| crystal | symmetry | case | theory | remark | result | measured |
|---|---|---|---|---|---|---|
| orthorhombic Ge6 Ni4 Sc5 | No. 71 | - | DFT (r2SCAN) | - | calculated band gap 0.00 eV | - |
| NaGdBr4 | P2/c | - | hybrid DFT (HSE06) | - | calculated least direct gap 5.10 eV | - |
| Y2TlTe | Cmcm | - | hybrid DFT (HSE06) | - | calculated band gap 0.00 eV | - |
| Ba2V2O7 | P-1 | Ti on V's site | r²SCAN, against HSE06's band edges | - | defect's donor level, below the conduction-band bottom 3.40 eV; defect's deepest level, from the nearer band edge 1.75 eV; defect's acceptor level, above the valence-band top 1.75 eV; defect's classical barrier to capture 1.70 eV; peak energy of the acceptor's emission 2.61 eV | - |
| monoclinic Ca2 Nb1 Nd1 O6 | No. 7 | - | DFT (r2SCAN) | 4f moments left out | net moment 0.00 μB per atom | - |
| monoclinic Ge12 Ni7 O32 Sr1 | No. 8 | - | r²SCAN+U | - | density 5.70 g/cm³; energy above competing phases 104 meV/atom | - |
| tetragonal PZT 75/25 | No. 107 | v(O)^{0} | hybrid DFT (HSE06) | - | change of the net moment by a vacancy 0.00 μB | - |
| cubic Al3 C1 Nb3 | No. 227 | (100) facet | DFT (r2SCAN) | - | work function 3.27 eV | - |
| Ga7AlP8 | F-43m | (110) surface | DFT (r2SCAN) | - | surface energy 0.93 J/m² | - |
| tetragonal Ni5 Sb1 Zn2 | No. 139 | - | DFT (r2SCAN) | - | density 9.38 g/cm³; energy above competing phases 27 meV/atom; cohesive energy 3.76 eV/atom; states at Fermi level 0.52 per eV per atom | - |
| orthorhombic Ni1 S1 Y2 | No. 63 | - | DFT (r2SCAN) | - | volume 20.9 Å³ per atom | - |
| rhombohedral Ca3 Mo1 O6 | No. 148 | - | hybrid DFT (HSE06) | - | net moment 0.00 μB per atom | - |
| beta-lead dioxide | - | - | DFT (r2SCAN) | - | energy of formation -0.96 eV per atom | formation enthalpy = -277.4 kJ/mol, or -0.9584 eV/atom (plattnerite, 298.15 K) |
| orthorhombic Al1 Cd1 N1 O1 | No. 29 | - | DFT (r2SCAN) | - | density 5.53 g/cm³; energy above competing phases 182 meV/atom; cohesive energy 4.54 eV/atom | - |
| tetragonal Pt7 Si2 Sn1 | No. 139 | (105) facet | DFT (r2SCAN) | - | surface energy 1.61 J/m² | - |
| paraelectric barium aluminate | - | - | hybrid DFT (HSE06) | - | calculated band gap 5.64 eV | BaAl2O4 (P63): band gap = 5.8 eV (approximate) |
| triclinic Mg8 O16 V5 | No. 2 | - | r²SCAN+U | - | bulk modulus 150 GPa | - |
| orthorhombic Ru1 Sn2 Y1 | No. 63 | - | DFT (r2SCAN) | - | volume 21.7 Å³ per atom | - |
| YCu2Al5 | Immm | - | r²SCAN, from the Fermi surface | - | mean plasma frequency 4.78 eV | - |
| monoclinic Ag1 Cd1 Te3 Tl1 | No. 8 | (100) facet | r²SCAN+rVV10 | - | surface energy 0.41 J/m² | - |
| ScHf5N4 | C2/m | interstitial B | DFT (r2SCAN) | - | binding energy of one added B atom 2.05 eV; volume that one added B atom takes up 5.0 Å³; change of the cell's net moment with one B atom added 0.00 μB | - |
| tetragonal Mo1 N1 Ta1 | No. 129 | (001) facet | the study of adsorption in HSE06+D4 (starting from r²SCAN's structures) | - | adsorption energy of H by HSE06+D4 -0.48 eV | - |
| monoclinic Cl1 N3 Sr1 | No. 11 | - | hybrid DFT (HSE06) | - | calculated least direct gap 5.79 eV; calculated band gap with spin-orbit coupling 5.59 eV | - |
| spinel ZnGa2O4 | Fd-3m | (100) surface | DFT (r2SCAN) | - | semilocal ionisation energy 6.84 eV; semilocal electron affinity 3.60 eV | - |